r2SCAN (VASP) gives C_Al at the (111) intrinsic stacking fault in cubic AlN (F-43m, #216) (defect charge of +1) a Bader charge of C at the site nearest the fault plane of 1.0 e, a minimum C–N separation for the site nearest the fault plane of 1.558 Å, a distance of the C atom from its nominal position when occupying the site nearest the fault plane of 0.01 Å, a Bader charge on C in the bulk-like region far from the fault of 1.0 e, a shortest nearest-neighbour distance d(C–N) at a site remote from the fault of 1.578 Å and a distance of the C atom from its ideal site in the bulk-like region far from the fault of 0.00 Å.
ωB97M-V/C-PCM//B3LYP-D4 predicts that HCl-induced Y–O bond scission in Y(OH)2(H2O)-OSi(OH)3 (a cluster representing yttrium silicate) in water (pathway with the new ligand coordinating to the metal first, 3 additional explicit waters, preformed etchant complex at 1 mol/L) (remark: this method missed its lab check; includes the metal's uptake of water; the metal may hold too few waters; forms with a further bridge, which can be much lower, were left out) has a free energy of the product complex with respect to the isolated reactants at 25 °C of -138.1 kJ/mol.
rev-vdW-DF2//r2SCAN+rVV10 gives the reaction O-H* + ZrCl4 → O-ZrCl3* + HCl (first ligand exchange) on chlorinated α-Al2O3(0001), with 5.1 terminal Cl and 5.1 bridging OH per nm² (1.37 nm² cell) (remark: r2SCAN+rVV10 missed its lab check on barriers; includes a rearrangement after desorption) a maximum rise in energy from any state to a later one on the full reaction and desorption profile of 1.91 eV.
r2SCAN gives InN (space group P63mc) with 1.39% S occupancy of the N sites (4.5×10²⁰ S atoms per cm³) (regularly spaced neutral dopants, constrained to the pristine r2SCAN cell, no SO coupling) (remark: not checked against measurements) a height of the Fermi level above the conduction band bottom for rigid-band doping of the pure crystal to the same free-electron density of 1.253 eV and a density of states at the Fermi energy for a rigid-band model of the pristine host with equal electron density of 1.1e+21 per eV per cm³.
r2SCAN predicts that the point defect Sb(La) in hexagonal La2O3 (P-3m1, #164) (spin magnetic moments of 1 and 0 μB in charge states -1 and -2, respectively, metastable in charge state -1) (remark: one charge is never the lowest (negative U); the host also self-traps holes; such energies were too low in their lab check) has a classical (Franck-Condon) emission energy for radiative hole capture at charge -2 of 1.66 eV and a vertical hole photoionization energy of the defect in charge state -1 of 4.03 eV.
HSE06 gives Al on C's site next to Be on C's site in C (Fd-3m) (charge 0, spin 1/2, about Cs symmetry, nucleus: C with 3 C at 1.51 to 1.58 Å, 1 Be at 1.64 Å and 1 Al at 2.17 Å, 4.11 Å from the atom with the most spin) a ¹³C Fermi contact term a of 9.25 MHz, a b(¹³C) (where A∥ = a + 2b) of 4.12 MHz, a spin density integrated over the atom's Voronoi cell of 0.030 electrons, a local s-channel spin population (PAW-sphere projection) of 0.002 electrons and a site-projected net spin of p character (PAW sphere) of 0.022 electrons.
HSE06 predicts that the (Mg(Si) + Si(N)) complex in beta-Si3N4 (3-fold Si-coordinated N site, mean distance 1.73 Å, total magnetic moment 1 μB for q = +2 and 0 μB for q = +1, metastable configuration for q = +2) (remark: such energies were too low in their lab check) has an Eem^vert (e⁻ capture, initial q = +2) of 3.06 eV, a vertical photoionisation energy for electron release from charge state +1 of 5.41 eV, a classical (Franck-Condon) emission energy for radiative hole capture at charge +1 of 0.36 eV and a vertical hole photoionization energy of the defect in charge state +2 of 2.71 eV.
RPBE//rev-vdW-DF2 gives the reaction Ir(acac)3* + O* → Ir(CH3C(O)CC(CH3)O)(acac)2* + OH* on Ir(211) precovered with 5.5 O per nm² (1.82 nm² cell, acac: acetylacetonate) (remark: the layer rearranges into a higher form than its reference, and a lower one may exist; the search may have missed a lower arrangement of the layer) an ETS − EIS, with the reactants adsorbed separately as the initial state of 1.10 eV.
r2SCAN+rVV10 gives (001)-oriented polar orthorhombic Hf0.5Zr0.5O2 (space group Pca2_1) between short-circuited (110)-oriented tungsten electrodes (8-cation-plane ordered-alloy film, bcc W electrodes strained to the film's in-plane lattice, abrupt monodomain model, P referenced to cubic fluorite, top electrode's interfacial plane replaced by Ru, polarization directed away from the top interface) (remark: not checked against measurements) an out-of-plane polarization ratio P_mid-film/P_bulk of 102 %.
TASK predicts that nitrogen vacancy near the interface of (1-100)-oriented GaN with SiO2 (depth in GaN = 0.5 Å relative to interface 1, first-shell neighbours 3×Ga, 1×Si) (remark: one site in one model; a metastable level in HSE06; the defect moves or rebonds away from this site; includes a wider rearrangement of the stack; the same calculation in HSE06 missed its lab check) has a defect transition level (+3/+2) above EV of GaN of 1.64 eV.
r2SCAN+rVV10 gives an N atom (in C4H12NSi; bonded to 2 C and Si, and to Ga of the surface) of reacted SiMe2(NMe2)2 (split into C4H12NSi (on Ga and O) and C2H6N (on Ga)) on bare (010) β-Ga2O3 (at a coverage of 0.73/nm²) (remark: the surface is metastable, as it has a lower form; other products may be lower) an interatomic distance between bonded N and C atoms of 1.49 Å, an interatomic distance between bonded N and Si atoms of 1.84 Å, an interatomic distance of the N-Ga bond (adsorbate to substrate) of 2.14 Å and a z coordinate relative to the highest non-hydrogen atom of the slab without adsorbate of 1.7 Å.
r2SCAN+rVV10 gives the etch step (*O)SiF3 + ClF3(g) → *OClF2 + SiF4(g) (ClF3 breaking the last Si-O back bond; once the site has reacted with 2 HF) on low-cristobalite SiO2(101) carrying 4.9 single silanol (≡Si–OH) sites per nm² (simulation cell of 1.63 nm²) (remark: not checked against measurements; a better way to the gas may need less) a desorption energy of the gas-phase product of 0.32 eV.